compound & symmetry & theory & result \\
\hline
Pd3K3P2 & R-3m & r2SCAN & L* (CIELAB colour) 62; a* value 0.00; colour coordinate b* 26; C* value in CIELAB color space 26 \\
Zr2CoNaF11 & C2/m & r2SCAN+U & electron m* at 5° relative to the a axis 13 mₑ; electron effective mass along b 24 mₑ \\
barium metavanadate (BaV2O6) & P-31m & r2SCAN shifted to the HSE06 gap & refractive index at 589 nm (E ⊥ c) 2.51; real part of the refractive index for E ∥ c at 589 nm 2.32 \\
Ga3Zn3Hf2 & Pmmm & r2SCAN & smallest zinc–zinc separation d_min 2.77 angstrom; minimum Zn–Ga interatomic distance 2.79 angstrom; minimum Hf–Ga interatomic distance 2.80 angstrom \\
NH4CaBr3 & P2_1 & r2SCAN+rVV10 & valence-band hole effective mass at an angle of 3° to a 1.6 mₑ; hole eff. mass (b direction) 2.8 mₑ; hole effective mass at 3° from the c* axis 5.0 mₑ \\
kesterite-type copper zinc silicon selenide & - & r2SCAN shifted to the HSE06 gap & refractive index at 589 nm (E ⊥ c) 3.10; real part of the refractive index for E ∥ c at 589 nm 3.06 \\
ZrAuBa2Te5 & Cmc2_1 & r2SCAN+rVV10 & Fermi-level DOS projected onto Ba 5d orbitals (per eV per Ba atom) 0.074; Fermi-level DOS projected onto Au 5d orbitals (per eV per Au atom) 0.30; Fermi-level DOS projected onto Zr 4d orbitals (per eV per Zr atom) 0.30; Fermi-level DOS projected onto Te 5s orbitals (per eV per Te atom) 0.004; Fermi-level DOS projected onto Te 5p orbitals (per eV per Te atom) 0.51 \\
Pt3RhSi4 & Pm & r2SCAN & average volume per atom 14.7 A^3/atom \\
SnPb5Cl12 & C2/m & r2SCAN+rVV10 & formation energy -1.33 eV per atom \\
Al3Ag6Ca2 & R-3c & r2SCAN & intraband plasma frequency 3.41 eV; r.m.s. Fermi speed 5.01 ×10⁵ m/s; ρ_0λ product 22.9 ×10⁻¹⁶ Ω m²; smallest intraband plasma frequency 3.36 eV; maximum Drude plasma frequency 3.52 eV; ρ_0λ along the best axis 21.5 ×10⁻¹⁶ Ω m² \\
YI3O9 & P2_1/c & r2SCAN & average Bader volume of Y 12.2 Å³; average Bader volume of I 17.4 Å³; average Bader volume of O 15.1 Å³ \\
B19′ CuZr & - & r2SCAN & Fermi-level DOS projected onto Zr 4d orbitals (per eV per Zr atom) 1.27; Fermi-level DOS projected onto Cu 3d orbitals (per eV per Cu atom) 0.16 \\
C17H18OS2 & Iba2 & r2SCAN+rVV10 shifted to the HSE06 gap & photon energy at which the direct absorption coefficient reaches 1 μm⁻¹ 4.56 eV; theoretical optical absorption onset relative to E_g 0.19 eV; photon energy at which the direct absorption coefficient reaches 10 μm⁻¹ 4.89 eV; direct absorption coefficient at 589 nm 0.00 per μm; ideal solar conversion efficiency of a 0.5 micron thick PV cell without phonon-assisted absorption 0.0 % \\
AcCeTl2Se4 & P2/m & HSE06 & theoretical smallest valence-to-conduction band separation at the same k-point 2.36 eV \\
MgPt7 & Fm-3m & r2SCAN & occupation n_5d per Pt atom 9.0; platinum 5d band centre (filled states only, Fermi level at zero) -3.46 eV \\
Y4Rh3Au & P4/mmm & r2SCAN & absorption cross section per particle volume (C_abs/V) for a small sphere immersed in water, 400 to 700 nm 25 μm²/μm³; absorption cross section per particle volume (C_abs/V) for a small sphere immersed in water, 700 to 1350 nm 6.7 μm²/μm³ \\